DFT results

half-Heusler VFeSb (uniaxially strained by +1.5% along [001]) was studied in DFT-PBEsol, where its volume equals 16 Å³ per atom.

Within DFT-PBEsol, hexagonal ZrAuGa in P-6m2 is found to have a volume of 18 Å³ per atom.

Pb3Ga2O6 in I4/mmm was studied in SevenNet-0 (machine-learned potential), where its volume equals 15 Å³ per atom.

Within DFT-PBEsol, tetragonal Mn4Pd4Ge in I4/mmm (remark: not the ground state) is found to have a volume of 14 Å³ per atom.

AgAl3 in Pmmm was studied in SCAN, where its volume equals 16 Å³ per atom.

Within PET-MAD-S 1.6 (machine-learned potential), trigonal Li3H2F in P-3m1 is found to have a volume of 8 Å³ per atom.

Within DFT-PBEsol, monoclinic Sn5GeSi3C in Cm (biaxial ε∥ = -3%, (001) plane) is found to have a volume of 24 Å³ per atom.

Within PET-MAD-S 1.6 (machine-learned potential), W8Al3Ga in Immm is found to have a volume of 15 Å³ per atom.